SiCO₄ (Cmmm), at p = 3 GPa by mBJ => computed band gap 3.33 eV
ThAl (Cmcm), +2.4% uniaxial strain parallel to [100] by DFT (r2SCAN) => density of states within about 0.2 eV of the Fermi level 0.928 states/eV per atom, mean Fermi velocity 3.680 10⁵ m/s, energy relative to the unstrained cell 3.273 meV/atom, uniaxial stress, positive in tension 1.839 GPa
W5Mo2N7 (P-6m2), -2% uniaxial strain along [0001] by MS2 => density of states within about 0.4 eV of the Fermi level 0.520 states/eV per atom
LaYRu₄Sb₄ (C2/m) by DFT (r2SCAN) => density of states within about 0.2 eV of the Fermi level 0.413 states/eV per atom
RbCr3P5O19 (Cm) by PBE+U => volume 14.4 Å³ per atom
YGa4AlN6 (Cm) by HSE06@PBE => computed band gap 3.21 eV
Sr₃AsBi (Pm3̄m) by r²SCAN+SOC => shear modulus (Hill average) 20.80 GPa, Young's modulus (Hill average) 50.71 GPa, elastic constant C11 80.77 GPa, elastic constant C12 4.73 GPa, elastic constant C44 13.56 GPa, Poisson's ratio (Hill average) 0.219
CuZnO₂ (F4̄3m) by DFT (LDA) (remark: doubtful: it includes the strain energy of another functional's geometry) => energy relative to the P-4m2 order -27.18 meV/atom